Computed values

MgYPt2 (#225) by SevenNet-l3i5 (machine-learned potential) => Voigt–Reuss–Hill shear modulus 10.66 GPa, VRH-averaged elastic modulus E 31.06 GPa, stiffness matrix element C11 128.0 GPa, stiffness matrix element C12 117.2 GPa, stiffness matrix element C44 16.72 GPa, isotropic Poisson ratio (VRH) 0.457
BaAl2Sn2 (I4/mmm) by PET-OMat-S (machine-learned potential) => Voigt–Reuss–Hill shear modulus 9.43 GPa, VRH-averaged elastic modulus E 26.10 GPa, stiffness matrix element C11 57.86 GPa, stiffness matrix element C12 29.24 GPa, stiffness matrix element C13 31.02 GPa, stiffness matrix element C33 42.58 GPa
Fe3Co5Pt (#44) by PET-OMat-S (machine-learned potential) => Voigt–Reuss–Hill shear modulus 66.70 GPa, VRH-averaged elastic modulus E 175.3 GPa, maximum zone-centre vibrational frequency of the computational cell 267.3 1/cm, isotropic Poisson ratio (VRH) 0.314, longitudinal acoustic velocity (polycrystalline average) 4.888 km/s, polycrystalline transverse sound velocity 2.543 km/s
Nb2WSi2 (P4/mbm) by SevenNet-0 (machine-learned potential) => Voigt–Reuss–Hill shear modulus 45.90 GPa, VRH-averaged elastic modulus E 127.2 GPa, stiffness matrix element C11 242.0 GPa, stiffness matrix element C12 154.0 GPa, stiffness matrix element C13 166.8 GPa, stiffness matrix element C33 206.1 GPa
Cu2Ni5 (#12) by MACE-MPA-0 (machine-learned potential) => Voigt–Reuss–Hill shear modulus 77.12 GPa, VRH-averaged elastic modulus E 201.7 GPa, maximum zone-centre vibrational frequency of the computational cell 249.0 1/cm, isotropic Poisson ratio (VRH) 0.308, longitudinal acoustic velocity (polycrystalline average) 5.583 km/s, polycrystalline transverse sound velocity 2.942 km/s
Ba4Mg4Ag4Al3Ga (R3m) by PET-OMAD-S (machine-learned potential) => Voigt–Reuss–Hill shear modulus 14.64 GPa, VRH-averaged elastic modulus E 38.21 GPa, stiffness matrix element C11 76.19 GPa, stiffness matrix element C12 27.59 GPa, stiffness matrix element C13 13.64 GPa, stiffness matrix element C33 45.95 GPa
tetragonal H4NBr by DFT (LDA) => Voigt–Reuss–Hill shear modulus 13.65 GPa, VRH-averaged elastic modulus E 33.80 GPa, stiffness matrix element C11 43.00 GPa, stiffness matrix element C12 15.78 GPa, stiffness matrix element C13 11.89 GPa, stiffness matrix element C33 31.49 GPa
Rb2K2Mg4Bi3Sb (#107) by DFT (r2SCAN) => Voigt–Reuss–Hill shear modulus 13.54 GPa, VRH-averaged elastic modulus E 33.59 GPa, mixing energy relative to RbKMg2Bi2 and RbKMg2Sb2 in the P4mm structure 1.253 meV/atom, isotropic Poisson ratio (VRH) 0.240, longitudinal acoustic velocity (polycrystalline average) 3.001 km/s, polycrystalline transverse sound velocity 1.754 km/s
FePd2Zn (#123) by SevenNet-l3i5 (machine-learned potential) => Voigt–Reuss–Hill shear modulus 31.56 GPa, VRH-averaged elastic modulus E 87.97 GPa, stiffness matrix element C11 182.0 GPa, stiffness matrix element C12 98.42 GPa, stiffness matrix element C13 125.1 GPa, stiffness matrix element C33 184.7 GPa
Sc4GeAs2Se (P2/m) by SevenNet-0 (machine-learned potential) => Voigt–Reuss–Hill shear modulus 25.65 GPa, VRH-averaged elastic modulus E 69.49 GPa, isotropic Poisson ratio (VRH) 0.354
HRhS2 (#31) by MACE-MPA-0+D3(BJ) (machine-learned potential) => Voigt–Reuss–Hill shear modulus 21.02 GPa, VRH-averaged elastic modulus E 52.93 GPa, isotropic Poisson ratio (VRH) 0.259
Ta2CoAl3 (#194) by PET-OMat-S (machine-learned potential) => Voigt–Reuss–Hill shear modulus 109.6 GPa, VRH-averaged elastic modulus E 268.7 GPa, stiffness matrix element C11 295.3 GPa, stiffness matrix element C12 77.90 GPa, stiffness matrix element C13 105.7 GPa, stiffness matrix element C33 305.0 GPa
Zr2Nb2CN3 (#160) by SevenNet-0 (machine-learned potential) => Voigt–Reuss–Hill shear modulus 89.97 GPa, VRH-averaged elastic modulus E 243.1 GPa, stiffness matrix element C11 382.3 GPa, stiffness matrix element C12 199.9 GPa, stiffness matrix element C13 229.4 GPa, stiffness matrix element C33 365.1 GPa
TaIr (#123) by PET-OMat-S (machine-learned potential) => Voigt–Reuss–Hill shear modulus 99.83 GPa, VRH-averaged elastic modulus E 265.6 GPa, stiffness matrix element C11 408.1 GPa, stiffness matrix element C12 171.7 GPa, stiffness matrix element C13 187.6 GPa, stiffness matrix element C33 441.2 GPa
SrAu3 (#166) by PET-OMat-S (machine-learned potential) => Voigt–Reuss–Hill shear modulus 15.76 GPa, VRH-averaged elastic modulus E 43.20 GPa, stiffness matrix element C11 113.4 GPa, stiffness matrix element C12 70.65 GPa, stiffness matrix element C13 28.82 GPa, stiffness matrix element C33 62.42 GPa
VP2S6 (#146) by PET-OMat-S+D3(BJ) (machine-learned potential) => Voigt–Reuss–Hill shear modulus 19.52 GPa, VRH-averaged elastic modulus E 44.92 GPa, stiffness matrix element C11 76.82 GPa, stiffness matrix element C12 17.33 GPa, stiffness matrix element C13 0.91 GPa, stiffness matrix element C33 28.84 GPa